r2SCAN gives ordered Ge2.5Si0.5N4 (No. 82) ((001) plane strained biaxially by +2%) an elastic strain energy of 8.329 meV/atom and a ⟨σ∥⟩ (tension positive) of 6.076 GPa.
PBEsol gives Hf2O8ScTa (No. 82) ((001) plane strained biaxially by +1%) an elastic strain energy of 3.077 meV/atom and a ⟨σ∥⟩ (tension positive) of 4.874 GPa.
SevenNet-l3i5+D3(BJ) (machine-learned potential) predicts that ordered In0.5Ga0.5S0.125Se0.875 (No. 156) ((0001) plane strained biaxially by +1.5%) has an elastic strain energy of 3.287 meV/atom and a ⟨σ∥⟩ (tension positive) of 1.283 GPa.
PBE predicts that ordered Sc0.5In0.25Al0.25N (No. 12) (+2.25% shear, axes [010] and [100]) has an elastic strain energy of 1.405 meV/atom and a τ of 1.798 GPa.
PBEsol predicts that ordered Hf0.5Zr1.5NbN3 (No. 156) ((0001) plane strained biaxially by -1%) (remark: doubtful) has an elastic strain energy of 3.571 meV/atom.
PET-OMat-S (machine-learned potential) gives trisodium antimonate (No. 218) ((111) biaxial strain, ε∥ = +2%, ε⊥ = 0) an elastic strain energy of 3.549 meV/atom and a ⟨σ∥⟩ (tension positive) of 1.704 GPa.
PET-OMat-S (machine-learned potential) gives ordered Sn0.2Si0.8C (No. 160) (uniaxial strain ε = +3% along [11-20]) an elastic strain energy of 11.31 meV/atom and a uniaxial stress (tension positive) of 10.15 GPa.
Stillinger-Weber (force field) predicts that ordered Cd0.5Hg0.5Se (No. 156) (uniaxially strained by +1.5% along [1-100], zero transverse strain) has an elastic strain energy of 1.664 meV/atom and a uniaxial stress (tension positive) of 1.269 GPa.